At the DFT (PBEsol) level, LiAgHgSiSe<sub>3</sub>Te in P1 shows a hole mass (harmonic mean over directions) of 0.764 m_e, a shear modulus (Hill average) of 14.49 GPa, a Young's modulus (Hill average) of 38.76 GPa, a highest zone-centre vibration of the computed cell of 410.1 cm⁻¹, an energy of mixing from Ag2HgSiSe3Te and Li2HgSiSe3Te in the Cm structure of -2.844 meV/atom and a Poisson's ratio (Hill average) of 0.337. At the DFT (r2SCAN) level, Nb6C2ON3 in Cm (+2.4% biaxial strain in the (001) plane) shows a volume of 12.1 Å³/atom. According to OFR2, PdCu2Al3 in P4/mmm has a density of states within about 0.2 eV of the Fermi level of 0.227 states/eV per atom. At the r2SCAN+D3(BJ) level, OCl<sub>2</sub> in I4<sub>1</sub>/amd shows a lattice constant a of 7.595 Å, a lattice constant c of 8.996 Å, a density of 2.225 g/cm³ and a mean distance to the nearest neighbour of 1.718 Å. At the PET-MAD-S 1.6 (machine-learned potential) level, Mg<sub>2</sub>Ga in P-62m shows a formation energy of -0.16 eV/atom. Experiment gives Mg2Ga (P-62c) a formation enthalpy of -35.1 kJ/mol (referred to solid Mg and solid Ga). According to sX-LDA, AuIn in Pm-3m has a volume of 20.6 Å³/atom. At the AM05 level, CsTl<sub>2</sub>NbSe<sub>4</sub> in I-42m (on the lattice of RbTl2NbSe4) shows a calculated band gap of 1.97 eV. According to PET-MAD-S 1.6 (machine-learned potential), Mg3HgSe4 in P-43m (+1.6% biaxial strain in the (111) plane) has an energy relative to the unstrained cell of 3.755 meV/atom and a mean in-plane stress, positive in tension of 1.361 GPa. At the DFT (r2SCAN) level, ReNi<sub>5</sub> in P-62m shows a density of states within about 0.2 eV of the Fermi level of 1.249 states/eV per atom. At the r2SCAN+D3(BJ) level, CuAsSe in P-3m1 shows a formation energy of -0.09 eV/atom. According to DFT (r2SCAN), CsAgCaH<sub>4</sub> in I4mm (remark: doubtful) has a hole mass (harmonic mean over directions) of 1.126 m_e. According to GFN1-xTB (tight binding), ordered W<sub>0.75</sub>Mo<sub>0.25</sub>Se<sub>2</sub> in P-6m2 (+1.2% biaxial strain in the (0001) plane) (remark: doubtful: it relaxed to a cell whose proportions differ from the given one's by over 8%) has a volume of 19.4 Å³/atom. According to hybrid DFT (HSE06), ordered In<sub>0.6</sub>Al<sub>0.4</sub>As in I-4m2 (on the lattice of In3Al2P5) has a calculated smallest direct gap of 1.665 eV. At the PBE0 level, BaSeI in Immm shows a calculated smallest direct gap of 3.788 eV. At the LAK level, MoCu<sub>2</sub>Au<sub>2</sub> in P-3m1 (on the lattice of MoPd2Au2) shows a density of states within about 0.2 eV of the Fermi level of 0.501 states/eV per atom. According to BEEF-vdW, MgHfRuRh in F-43m (remark: without LO-TO splitting) has a highest zone-center phonon frequency of 298 cm-1. According to rSCAN, Hf<sub>2</sub>WRu in P4/mmm has a formation energy of -0.35 eV/atom. According to DFT (r2SCAN), Ga<sub>4</sub>B<sub>2</sub>N<sub>4</sub>AsP in Cm has a hole mass (harmonic mean over directions) of 0.313 m_e, a highest zone-centre vibration of the computed cell of 805.1 cm⁻¹ and an energy of mixing from Ga2BN2P and Ga2BN2As in the Imm2 structure of 1.627 meV/atom. According to hybrid DFT (HSE06), Ta<sub>6</sub>As<sub>5</sub>P in P-62m has a calculated band gap of 0.00 eV. At the hybrid DFT (HSE06) level, ordered GaSb<sub>0.625</sub>As<sub>0.375</sub> in I-4m2 (remark: doubtful: it includes the strain energy of another functional's geometry) shows an energy of mixing from GaAs and GaSb in the F-43m structure of 34.95 meV/atom. According to DFT (PBEsol), B2Ga2Al3As7 in R3m (remark: doubtful: the gap is so narrow that the bands may be inverted) has a mean electron effective mass of 0.09 m_e. At the DFT (PBEsol) level, ZrWIr6 in P4/mmm shows a bulk modulus of 337 GPa. According to PET-MAD-S 1.6 (machine-learned potential), CsKWO<sub>2</sub>F<sub>4</sub> in Cm has a volume of 17.9 Å³/atom. At the hybrid DFT (HSE06) level, GaGeO<sub>3</sub> in P-31m (-3.6% uniaxial strain along [11-20], other dimensions held) shows a calculated band gap of 4.37 eV.